* amorphous InGaZnO4, O atom (neighbours Ga at 1.90 Å (which has 5 O), Zn at 1.98 Å (5 O), In at 2.10 Å (4 O); H at 2.25 Å; 2.25 Å from the defect) at an O vacancy holding two H (charge +1; as two H on metals; the missing O was bonded to 2 In, 1 Ga and 1 Zn; nearest metals In at 2.1 Å, Zn at 2.2 Å, Ga at 2.3 Å, In at 2.7 Å and Zn at 3.1 Å): LAK on r2SCAN geometries (remark: a learned potential made the glass; the structure isn't a minimum in HSE06; this form is never the stable one in HSE06) spin-up minus spin-down s-electron count in the atomic PAW sphere 0.005 electrons, p-orbital spin population in the atom's PAW sphere 0.100 electrons